[ωB97X-D3(BJ)] gaseous RhH(CH2CHCH2)(NH2)(CO)2 (remark: a species has a lower, rearranged form): electric dipole moment = 1.78 D
[scalar-relativistic r²SCAN] isolated neutral Rb–Hf atom pair, lowest state found, positive when the dipole vector (− to +) points toward Hf: permanent dipole moment (PDM) at R = 0.35 Å = -1.51 D, permanent dipole moment (PDM) at R = 0.4 Å = 0.56 D, permanent dipole moment (PDM) at R = 0.45 Å = 1.24 D, permanent dipole moment (PDM) at R = 0.5 Å = -1.12 D, permanent dipole moment (PDM) at R = 0.6 Å = -3.46 D, permanent dipole moment (PDM) at R = 0.7 Å = -3.32 D
[PBE0-D3(BJ)] gaseous [BMe2(SMe)]2: molecular dipole moment = 2.89 D, energy of the highest-lying occupied molecular orbital = -7.09 eV, computed HOMO–LUMO gap = 6.66 eV, zero-point vibrational energy (ZPVE) = 622.5 kJ mol⁻¹, entropy at 298 K and standard pressure = 493 J/(mol K), ω of the strongest IR band (harmonic) = 1018 cm⁻¹
[ωB97X-D3(BJ)] gaseous MoH(CH2CHCH2)(SiHCl2)Cp(CO): electric dipole moment = 5.95 D
[ωB97M-V without VV10//ωB97X-D3(BJ)] gaseous C2Cl4, name: tetrachloroethylene: electric dipole moment = 0.00 D, isotropic static electronic polarizability = 12.4 Å3
[ωB97X-D3(BJ)] gaseous Pt(SiCl3)Cl(CO)2: electric dipole moment = 1.18 D
[ωB97M-V without VV10//ωB97X-D3(BJ)] gaseous HfCp2H2, name: bis(cyclopentadienyl)dihydridohafnium: electric dipole moment = 2.44 D
[PBE0-D3(BJ)] gaseous AsCl2(NEtMe): molecular dipole moment = 3.36 D, energy of the highest-lying occupied molecular orbital = -7.28 eV, computed HOMO–LUMO gap = 6.03 eV, zero-point vibrational energy (ZPVE) = 298.2 kJ mol⁻¹, entropy at 298 K and standard pressure = 425 J/(mol K), ω of the strongest IR band (harmonic) = 350 cm⁻¹
[rev-vdW-DF2] gaseous Zr(C12H26N2O2)(OiPr)2 (C12H26N2O2 has SMILES CN(CCN(C)CC(C)(C)[O-])CC(C)(C)[O-]), from the crystal with space group P-1, 2 formula units per primitive cell, hypothetical packing copied from the Ti analogue: electric dipole moment = 3.67 D, mean distance between bonded zirconium and oxygen atoms = 2.013 Å, mean distance between bonded zirconium and nitrogen atoms = 2.484 Å
[rev-vdW-DF2] gaseous Rh(C13H19)(cod) (C13H19 has SMILES C=C(C)[CH-]C1=CCC2CC1C2(C)C), from the crystal with space group P21, 4 formula units per primitive cell, hypothetical packing copied from the Ir analogue: electric dipole moment = 0.86 D, mean distance between bonded rhodium and carbon atoms = 2.219 Å
[PBE0-D3(BJ)] gaseous Ge(iBu)Cl3: molecular dipole moment = 3.32 D, energy of the highest-lying occupied molecular orbital = -8.79 eV, computed HOMO–LUMO gap = 7.49 eV, zero-point vibrational energy (ZPVE) = 332.5 kJ mol⁻¹, entropy at 298 K and standard pressure = 455 J/(mol K), ω of the strongest IR band (harmonic) = 429 cm⁻¹
[ωB97M-V without VV10//ωB97X-D3(BJ)] gaseous Mo(CO)2, name: dicarbonylmolybdenum (remark: a ground state's spin is unsure): electric dipole moment = 5.92 D
[scalar-relativistic r²SCAN] isolated neutral W–Tl atom pair, lowest state found, positive when the dipole vector (− to +) points toward Tl: permanent dipole moment (PDM) at R = 1.6 Å = -2.74 D, permanent dipole moment (PDM) at R = 1.8 Å = -1.89 D, permanent dipole moment (PDM) at R = 2 Å = -1.00 D, permanent dipole moment (PDM) at R = 2.2 Å = -1.04 D, permanent dipole moment (PDM) at R = 2.4 Å = 0.44 D, permanent dipole moment (PDM) at R = 2.6 Å = 0.46 D
[ωB97X-D3(BJ)] gaseous WOCl3I: electric dipole moment = 0.72 D
[rev-vdW-DF2] gaseous Zn(C10H23B2N2)2 (C10H23B2N2 has SMILES CB1[C-](C)B(C)N(C(C)C)N1C(C)C), from the crystal with space group P-1, 3 formula units per primitive cell, an ordered model of a disordered crystal: electric dipole moment = 1.06 D, mean distance between bonded zinc and boron atoms = 2.430 Å, mean distance between bonded zinc and carbon atoms = 2.014 Å
[ωB97M-V without VV10//ωB97X-D3(BJ)] gaseous Rh(NO), name: nitrosylrhodium: electric dipole moment = 3.17 D
[PBE0-D3(BJ)] gaseous [Ti(OiPr)4]2: molecular dipole moment = 0.98 D, energy of the highest-lying occupied molecular orbital = -7.21 eV, computed HOMO–LUMO gap = 6.38 eV, zero-point vibrational energy (ZPVE) = 2071.7 kJ mol⁻¹, entropy at 298 K and standard pressure = 1118 J/(mol K), ω of the strongest IR band (harmonic) = 1030 cm⁻¹
[PBE0-D3(BJ)] gaseous WF5(OtBu): molecular dipole moment = 6.00 D, energy of the highest-lying occupied molecular orbital = -9.86 eV, computed HOMO–LUMO gap = 6.46 eV, zero-point vibrational energy (ZPVE) = 362.9 kJ mol⁻¹, entropy at 298 K and standard pressure = 501 J/(mol K), ω of the strongest IR band (harmonic) = 680 cm⁻¹
[ωB97X-D3(BJ)] gaseous Ru(CH2SiH2CH2SiH2CH2CH3)Cp(CO)2: electric dipole moment = 3.85 D
[PBE0-D3(BJ)] gaseous ZnHEt: molecular dipole moment = 0.60 D, energy of the highest-lying occupied molecular orbital = -7.08 eV, computed HOMO–LUMO gap = 6.60 eV, zero-point vibrational energy (ZPVE) = 185.5 kJ mol⁻¹, entropy at 298 K and standard pressure = 297 J/(mol K), ω of the strongest IR band (harmonic) = 1926 cm⁻¹
[PBE0-D3(BJ)] gaseous Ru(iPr-amd)2(CO)2, iPr-amd: N,N'-diisopropylacetamidinato: molecular dipole moment = 3.11 D, energy of the highest-lying occupied molecular orbital = -5.50 eV, computed HOMO–LUMO gap = 5.19 eV, zero-point vibrational energy (ZPVE) = 1333.4 kJ mol⁻¹, entropy at 298 K and standard pressure = 803 J/(mol K), ω of the strongest IR band (harmonic) = 2046 cm⁻¹
[ωB97X-D3(BJ)] gaseous SiH2IOCH3: electric dipole moment = 1.57 D
[PBE0-D3(BJ)] gaseous AuMe3(PEt3): molecular dipole moment = 5.64 D, energy of the highest-lying occupied molecular orbital = -6.09 eV, computed HOMO–LUMO gap = 5.63 eV, zero-point vibrational energy (ZPVE) = 814.8 kJ mol⁻¹, entropy at 298 K and standard pressure = 593 J/(mol K), ω of the strongest IR band (harmonic) = 3128 cm⁻¹
[ωB97M-V without VV10//ωB97X-D3(BJ)] gaseous WOF4(OMe2), name: (dimethyl ether)tetrafluorooxotungsten: electric dipole moment = 4.85 D